Computed values

bare Cu(100) surface, O atom (bonded to C, and to Cu of the surface) of intact adsorbed acetic acid, coverage 0.99 per nm² by r²SCAN ΔSCF on r²SCAN+rVV10 geometries → O 1s binding energy (referenced to the Fermi level, calibrated to one measured line) 532.36 eV
pristine (101) facet of anatase TiO2, O atom (bonded to Ru, and to Ti of the surface; one of 2 alike) of intact adsorbed RuO4, coverage 0.86 per nm² by r²SCAN ΔSCF on r²SCAN+rVV10 geometries (remark: its lab check passed, but had no case like this; less sure, as electrons probably drifted into a level that the hole pulls down) → BE(O 1s) relative to E_vac of the surface prior to adsorption (single-line experimental calibration) 538.02 eV, O 1s CLS relative to the substrate component 2.44 eV, screening component of the substrate-referenced oxygen 1s binding-energy shift -0.27 eV
monoclinic HfO2(001) between Ti3AlC(001) electrodes, O atom (bonded to 2 Hf at 2.01 to 2.02 Å and 1 Ti at 2.13 Å; 2.9 Å from the defect's centre; 2.1 Å into the monoclinic HfO2(001) from the electrode's outer plane) at interstitial C (0.5 Å outside the electrode's outer plane) in a stack by LAK ΔSCF on r²SCAN geometries (remark: atoms' shifts narrowly missed their lab check; one small model of the interface; the stack's own moments are left out; the oxide's binding energies are probably too high) → O 1s BE (vs. E_F, calibrated to one measured line) 530.73 eV
hydroxylated m-HfO2(-111) with terminal and bridging OH coverages of 2.3 and 2.3 nm⁻², surface O atom (bonded to 2 Hf, and to Sn of the adsorbate; accepting an H bond from O; 0.6 Å below the adsorbate-free surface's top heavy atom) beside intact adsorbed SnCl4, coverage 0.76 per nm² by r²SCAN ΔSCF on r²SCAN+rVV10 geometries (remark: its lab check passed, but had no case like this; a bond of the surface opens) → BE(O 1s) relative to E_vac of the surface prior to adsorption (single-line experimental calibration) 535.90 eV, O 1s CLS relative to the substrate component 0.70 eV, initial-state contribution to the O 1s core-level shift relative to the substrate peak 0.69 eV, screening component of the substrate-referenced oxygen 1s binding-energy shift 0.01 eV
bare α-Al2O3 (0001) substrate, surface O atom (bonded to H and 3 Al; 0.1 Å below the adsorbate-free surface's top heavy atom) beside the adsorbed product of the step NH3 → NH2* + H* (NH3 dissociates at a bond to H), coverage 0.73 per nm² by HSE06 ΔSCF on r²SCAN+rVV10 geometries (remark: the product may have lower forms) → BE(O 1s) relative to E_vac of the surface prior to adsorption (single-line experimental calibration) 537.69 eV, O 1s CLS relative to the substrate component 2.45 eV
bare monoclinic ZrO2(-111), surface O atom (bonded to 2 Zr, and to C of the adsorbate; level with the adsorbate-free surface's top heavy atom) beside intact adsorbed EtCOOH, coverage 0.75 per nm² by HSE06 ΔSCF on r²SCAN+rVV10 geometries (remark: its lab check passed, but had no case like this; at best metastable, as a reacted form is lower; a bond of the surface opens) → BE(O 1s) relative to E_vac of the surface prior to adsorption (single-line experimental calibration) 536.54 eV, O 1s CLS relative to the substrate component 1.36 eV
(101) face of alpha-cristobalite SiO2 carrying 4.9 hydroxyls per square nanometre as single silanols, surface O atom (bonded to H and Si, and to W of the adsorbate; donating an H bond to O; 0.2 Å below the adsorbate-free surface's top heavy atom) beside intact adsorbed WO2Cl2, coverage 0.61 per nm² by HSE06 ΔSCF on r²SCAN+rVV10 geometries (remark: its lab check passed, but had no case like this) → BE(O 1s) relative to E_vac of the surface prior to adsorption (single-line experimental calibration) 538.98 eV, O 1s CLS relative to the substrate component 1.03 eV
Ru(0001) slab with an ordered (2×2) overlayer of O adatoms in threefold hcp positions (¼ monolayer), surface O atom (bonded to 3 Ru, and to Ga of the adsorbate; 0.1 Å above the adsorbate-free surface's top heavy atom) beside intact adsorbed GaCl3, coverage 0.99 per nm² by RPBE ΔSCF on r²SCAN+rVV10 geometries (remark: its lab check passed, but had no case like this; at best metastable, as a reacted form is lower) → O 1s binding energy (referenced to the Fermi level, calibrated to one measured line) 530.82 eV